* an isolated pair of neutral Al and Cd atoms, lowest electronic state found, head-on collision, by centre-of-mass energy: scalar-relativistic MP2 (remark: not checked against measurements) r$_{min}$(E = 1 eV) 2.109 angstrom, r$_{min}$(E = 3 eV) 1.886 angstrom, r$_{min}$(E = 10 eV) 1.586 angstrom, r$_{min}$(E = 30 eV) 1.292 angstrom, r$_{min}$(E = 100 eV) 1.011 angstrom, r$_{min}$(E = 300 eV) 0.775 angstrom
* an isolated pair of neutral Y and Hf atoms, lowest electronic state found, head-on collision, by centre-of-mass energy: scalar-relativistic ωB97M-V (remark: not checked against measurements) r$_{min}$(E = 300 eV) 0.935 angstrom, r$_{min}$(E = 1000 eV) 0.693 angstrom, r$_{min}$(E = 3000 eV) 0.512 angstrom